DFT results

| formula | method | remark | calculated E_g excluding tail states [eV] |
|---|---|---|---|
| As20Ge19Se40.9S20.1 glass | hybrid DFT (HSE06) | a learned potential made the glass | 2.38 |
| As18Ge14Sb6Se62 glass | hybrid DFT (HSE06) | a learned potential made the glass | 2.23 |
| amorphous Sb24Ge23.5Se52.5 | hybrid DFT (HSE06) | a learned potential made the glass | 1.81 |
| Ge35Se65 glass | hybrid DFT (HSE06) | a learned potential made the glass | 2.15 |
| Ge24Te76 glass | hybrid DFT (HSE06) | a learned potential made the glass | 1.26 |
| Ge32S45.6Te22.4 glass | hybrid DFT (HSE06) | a learned potential made the glass | 1.98 |
| Sb17Te83 glass | hybrid DFT (HSE06) | a learned potential made the glass | 1.03 |
| Ge15S85 glass | hybrid DFT (HSE06) | a learned potential made the glass | 3.26 |
| amorphous Ge40Si17Se38.3S4.7 | hybrid DFT (HSE06) | a learned potential made the glass | 1.75 |
| Ga12Si6Te59S23 glass | hybrid DFT (HSE06) | a learned potential made the glass | 1.44 |
| Ge31As27Se42 glass | hybrid DFT (HSE06) | a learned potential made the glass | 1.84 |
| amorphous As27Te59.9Se13.1 | hybrid DFT (HSE06) | a learned potential made the glass | 1.45 |
| Ge20Ga12Te68 glass | hybrid DFT (HSE06) | a learned potential made the glass | 1.27 |
| Ge9Si9S46.7Te35.3 glass | hybrid DFT (HSE06) | a learned potential made the glass | 1.95 |
| As27Ge6Te54.9Se12.1 glass | hybrid DFT (HSE06) | a learned potential made the glass | 1.45 |
| amorphous Sb24As23Te53 | hybrid DFT (HSE06) | a learned potential made the glass | 1.23 |
| amorphous As41Ge18Te27.5Se13.5 | hybrid DFT (HSE06) | a learned potential made the glass | 1.55 |
| Si18Sb7Se75 glass | hybrid DFT (HSE06) | a learned potential made the glass | 2.46 |
| amorphous Ge25Sb25Te26Se24 | hybrid DFT (HSE06) | a learned potential made the glass | 1.37 |
| Ge15Sb7S61.6Se16.4 glass | hybrid DFT (HSE06) | a learned potential made the glass | 2.84 |
| Ge14As11Si10Se65 glass | hybrid DFT (HSE06) | a learned potential made the glass | 2.49 |
| As27Ge21Si6Te46 glass | hybrid DFT (HSE06) | a learned potential made the glass | 1.45 |
| As17Si11.5Se71.5 glass | hybrid DFT (HSE06) | a learned potential made the glass | 2.43 |
| Ge31As19Te50 glass | hybrid DFT (HSE06) | a learned potential made the glass | 1.38 |